formula; space group; system; functional; remark; result
near-interface As dangling-bond trap with Al, Ga and In back bonds (one of each) for Al2O3 on As-terminated In0.5Ga0.5As(001); -; 1.0 Å into the In0.5Ga0.5As from interface 2, the lower As-terminated (001) face of In0.5Ga0.5As against Al2O3, total charge +1, reaction: As-H → bare As + H in a nearby bond; HSE06 + transition-state theory with a kT/h prefactor; "one path at one site in one model; the bonds that change differ from those named; an end point may not be fully relaxed; more than one step, with one saddle converged; the products have a lower arrangement; not checked against measurements"; "zero-point-corrected log10 of the reverse reaction rate in s⁻¹ at 125 °C 5.4; zero-point-corrected log10 of the reverse reaction rate in s⁻¹ at 400 °C 8.7"
a-HfO2 slab with 6.7 surface OH per nm²; -; "reaction O-H* + HfCp2Cl2 → O-Hf(C5H5)2Cl* + HCl (HfCp2Cl2 = dichlorobis(cyclopentadienyl)hafnium) at a full inhibitor layer of butanethiol (bound by BuSH + OH* → C4H9S* + H2O; 3.3 per nm²), less one molecule per cell,, 1.19 nm² cell"; optB88-vdW//r²SCAN+rVV10; "not checked against measurements; one patch of a glass that a learned potential made"; ΔE_r for non-interacting reactants going to non-interacting products -0.35 eV
single Ru adatom on clean tetragonal W2N(001) (β-Mo2N structure); -; -; RPBE; "the same calculation in r2SCAN+rVV10 missed its lab check on metal adatoms; the adatom is metastable, as it's lower once it enters or rearranges the surface; the surface is metastable, as it has a lower form"; energy of adsorption from the free atom (negative for stable adsorption) -5.115 eV
clean (101) facet of anatase-phase TiO2; -; ordered monolayer of the alcohol C8H18O (R-OH → RO* + H*, R = octyl, H* on a surface anion), 5.17 molecules per nm², 2 per cell; rev-vdW-DF2; "not checked against measurements; protons moved, so the layer isn't quite the equation's product"; "energy change per molecule on reaction of the gas with the uncoated surface (negative if energy is released) -1.54 eV; areal reaction energy ΔE/A (uncoated surface and gas as reference, ΔE < 0 favorable) -8.0 eV/nm²"
AlN; P63mc, #186; ordered substitutional alloy with B occupying 1/2 of the Al sites, wurtzite structure, neutral AlBN2 cell of symmetry P3m1, B fills whole (0001) planes, in tension along [0001], other stresses relaxed; r2SCAN meta-GGA; on a coarse k-mesh that may miss the band edges; E_g at the highest stress reached in r2SCAN (highest filled to lowest empty state, 0 if the impurity supplies carriers) 2.79 eV
amorphous In-Ga-Zn oxide (In:Ga:Zn = 3:1:2); -; "O atom (bonded to 2 In and 2 Zn; to 3 In and 1 Zn without the defect; 3.67 Å from the defect) at interstitial H (charge +1; as a hydroxyl; nearest metals Zn at 2.4 Å, In at 2.5 Å, Ga at 2.6 Å, Ga at 2.9 Å and In at 2.9 Å)"; r2SCAN meta-GGA; "not checked against measurements; a learned potential made the glass; includes a lasting rearrangement of the glass; without the cell's charged background, about 0.2 eV higher per unit of positive charge; with the core hole its sign may differ"; "O 1s XPS binding energy shift (initial-state approximation) referenced to the mean of all O sites in the defect-free film 0.36 eV; initial-state ΔBE(O 1s) vs. the same atom without the defect 0.29 eV"
CpH on the Co/Si-terminated CoSi(100) surface; -; -; r²SCAN+rVV10//rev-vdW-DF2; "the same calculation in rev-vdW-DF2 missed its lab check on binding energies; the slab's lower magnetic state isn't used"; "harmonic free energy of adsorption at 10 Pa and 200 °C -0.33 eV; harmonic free energy of adsorption at 10 Pa and 300 °C -0.04 eV; harmonic free energy of adsorption at 10 Pa and 400 °C 0.24 eV"
CH3C(CH3)O* on N/Ti-terminated TiN(100); -; -; rev-vdW-DF2; this method missed its lab check; "E_ads (negative if bound) -0.96 eV; formation energy E_f with respect to gaseous CH4, H2O and H2 1.91 eV"
porous organosilicate glass (SiCOH) with a CH3:Si ratio of 2:3 (Si27C18O45H54 model); -; one Ne atom, at one cell's bottleneck, centred 2.72 Å from the nearest atom of the undisturbed glass, closest contact Ne to H 2.74 Å, at the transition state; r²SCAN+rVV10; "the glass is a bond-switching model; the top is approximate, as no saddle converged"; maximum guest harmonic frequency in the frozen-host approximation 40 1/cm
w-AlN:La with La at 16.7% of cation sites, located in every other (0001) cation plane; -; stress-free, Al40La8N48 cell; r2SCAN meta-GGA; the same calculation in r2SCAN+rVV10 missed its lab check; k_t^2 3.3 %
a-In2O3; -; "In atom (bonded to 5 O; to 6 O without the defect; 2.58 Å from the defect) at an O vacancy holding two H (charge +2; as one H on metal and a hydroxyl; the missing O was bonded to 4 In; nearest metals In at 2.1 Å, In at 2.5 Å, In at 2.8 Å, In at 2.9 Å and In at 3.5 Å)"; LAK on r²SCAN geometries; "such values missed their lab check, which had only other elements; a learned potential made the glass"; ¹¹⁵In NMR quadrupolar coupling parameter C_Q 116 MHz
thermal atomic layer deposition of rhodium from [Rh(C2H4)2(acac)] and N2H4 on the Rh(111) surface; -; doses: 10 Pa for 2 s then 100 Pa for 10 s, with 5 s purges, acac: acetylacetonate; a mean-field microkinetic model on optB88-vdW//rev-vdW-DF2 (worse than guessing on published processes); "this model missed its lab check; the model has no sink for the precursor's carbon, so any that stays limits growth"; T_low of the atomic layer deposition window, scanned from 50 to 400 °C 225 °C
clean (0001) facet of Ru; -; "reaction HfCl4 → HfCl3* + Cl* at a full inhibitor layer of N,N-dimethylaniline (bound by PhNMe2 → C8H10N* + ½ H2; 1.9 per nm²), 1.57 nm² cell"; r²SCAN+rVV10; the inhibitors move aside, over an unknown barrier; "Hf–Cl distance of the forming or breaking bond in the activated complex 3.12 angstrom; Hf–Ru distance of the forming or breaking bond in the activated complex 2.71 angstrom; Cl–Ru distance of the forming or breaking bond in the activated complex 2.71 angstrom"
SiCl2(ads) → SiCl(ads) + Cl(ads) on TiSi2(111) (C54 phase, Si termination, Si precoverage 17.6 nm⁻²); -; 1.36 nm² cell; rev-vdW-DF2; "this method missed its lab check on clean surfaces' barriers; the surface itself rearranges; the layer rearranges into a lower form than its reference; the layer has a lower arrangement that the search missed; the search may have missed a lower arrangement of the layer"; activation energy from the adsorbed reactant 0.80 eV
ferroelectric LiNbO3; R3c; Zn on Nb's site; r²SCAN with HSE06 band edges; -; lowest thermodynamically stable charge state -3 e
short-circuited Ti(0001)/Hf0.5Zr0.5O2(111)/Ti(0001) capacitor with a polar Pca2_1 film; -; 6 cation planes thick, ordered alloy, hcp Ti strained to fit the film, abrupt single-domain model, polarization counted from cubic fluorite, planes counted from the interface that the polarization points away from; r²SCAN+rVV10; "not checked against measurements; the electrode is strained by up to 7.9%; an electrode reconstructed"; "mean Bader charge per cation in cation plane 1 2.42 e; mean Bader charge per cation in cation plane 2 2.67 e; mean Bader charge per cation in cation plane 3 2.67 e; mean Bader charge per cation in cation plane 4 2.67 e; mean Bader charge per cation in cation plane 5 2.67 e; mean Bader charge per cation in cation plane 6 2.08 e"